Computed values

C54 titanium disilicide, (010)-oriented surface, 10.2 Å thick layer
functional: optB86b-vdW
remark: doubtful: it includes the strain energy of another functional's geometry
surface energy σ: 2.20 J m⁻²

Ga2AlAs3 in P3m1, (11-20) surface, 8.1 Å film
functional: DFT (PBE)
surface energy σ: 0.60 J m⁻²

L10 PdNi, (110)-oriented surface, 11.3 Å thick layer
functional: RPBE
surface energy σ: 1.46 J m⁻²

RuCoSi<sub>2</sub> in P4/mmm, #123, (110)-oriented surface, 4.1 Å thick layer
functional: PET-MAD-S 1.6 (machine-learned potential)
surface energy σ: 1.55 J m⁻²

ordered CdS<sub>0.5</sub>Se<sub>0.5</sub> in P3m1, #156, (11-20)-oriented surface, 6.3 Å thick layer
functional: MS2
remark: doubtful: it includes the strain energy of another functional's geometry
surface energy σ: 0.35 J m⁻²

NaYAgIn in P4mm, #99, (110)-oriented surface, 5.1 Å thick layer
functional: DFT-LDA
remark: doubtful: it includes the strain energy of another functional's geometry
surface energy σ: 0.80 J m⁻²

Al<sub>4</sub>GeO<sub>8</sub> in C2/m, #12, (001)-oriented surface, 15.2 Å thick layer
functional: LAK
remark: doubtful: it includes the strain energy of another functional's geometry
surface energy σ: 1.69 J m⁻²

ordered K<sub>0.8</sub>Na<sub>0.2</sub>Cl in R-3m, #166, (11-20)-oriented surface, 4.4 Å thick layer
functional: PET-OMAD-S (machine-learned potential)
surface energy σ: 0.23 J m⁻²

ordered PtGe<sub>0.5</sub>Si<sub>0.5</sub> in Pmn2<sub>1</sub>, #31, (100)-oriented surface, 7.2 Å thick layer
functional: DFT-LDA
surface energy σ: 1.66 J m⁻²

η2-AlCu in C2/m, #12, (100)-oriented surface, 15.9 Å thick layer
functional: DFT (PBEsol)
remark: doubtful: it includes the strain energy of another functional's geometry
surface energy σ: 1.71 J m⁻²

ordered Ta<sub>0.5</sub>Nb<sub>0.5</sub>P<sub>2</sub> in Cm, #8, (010)-oriented surface, 6.5 Å thick layer
functional: DFT (PBEsol)
surface energy σ: 2.10 J m⁻²

FeCoNi in P3m1, #156, (11-20)-oriented surface, 3.7 Å thick layer
functional: PET-OMat-S (machine-learned potential)
surface energy σ: 2.36 J m⁻²